We ran r²SCAN+rVV10 with HSE06 band edges on Pm3̄m Na₃OCl(100) deposited on R3̄m NaScO₂(101̄4) and found that its valence offset (film less substrate) is 0.160 eV and its conduction offset (film less substrate) is -1.97 eV.
We ran r²SCAN+rVV10 with HSE06 band edges on P3̄m1 PtS₂(0001) deposited on Fd3̄m Ge(111) and found that its valence offset (film less substrate) is -0.519 eV and its conduction offset (film less substrate) is 0.00959 eV.